mBEEF run on Ta6MoCo5 [No. 71] (remark: not the ground state) finished: net spin moment = 0.73 μB per atom
WC run on TaMnIr6 [No. 123], spins parallel finished: net spin moment = 0.33 μB per atom
HSE06 run on NbCo2 [P63/mmc], -1.5% uniaxial strain along [0001] finished: net spin moment = 1.58 μB per atom
r²SCAN run on Fe6Pt5Ni [No. 71] finished: net spin moment = 1.79 μB per atom